Calculated properties

| crystal | symmetry | case | method | remark | result |
|---|---|---|---|---|---|
| Al5AsSb4 | #82 | P = 1 GPa | DFT-PBEsol | without LO-TO splitting | highest zone-center phonon frequency 335 cm⁻¹ |
| Ba3Se2Te | #164 | - | TM | - | volume 38.1 Å³ per atom |